Calculated properties

Compound, System, Theory, Remark, Result
SiH2Cl2 adsorbed on bare In0.5Ga0.5As(110), "coverage 0.69 per nm², intact", r2SCAN+rVV10, "the alloy is an ordered stand-in; at best metastable, as a reacted form is lower in r2SCAN+rVV10", length of the shortest adsorbate-to-surface Cl-In bond 2.98 Å; largest adsorption-induced change in Si-Cl bond length 0.041 Å; largest adsorption-induced change in Si-H bond length -0.006 Å
"TiCl4 on the hydroxylated (111) surface of cubic bixbyite In2O3, 3.4 bridging OH nm⁻²", "molecular adsorption, coverage 0.56 nm⁻²", r2SCAN+rVV10, a bond of the surface opens, "length of the shortest adsorbate-to-surface Cl-In bond 2.67 Å; length of the shortest adsorbate-to-surface Ti-O bond 1.67 Å; closest H···Cl hydrogen-bonding contact, surface O-H as donor 2.58 Å; largest adsorption-induced change in Ti-Cl bond length 0.339 Å"
SiCl4 adsorbed on bare InP(110), "coverage 0.68 per nm², intact", r2SCAN+rVV10, "at best metastable, as a reacted form is lower in r2SCAN+rVV10", length of the shortest adsorbate-to-surface Cl-In bond 3.13 Å; largest adsorption-induced change in Si-Cl bond length 0.018 Å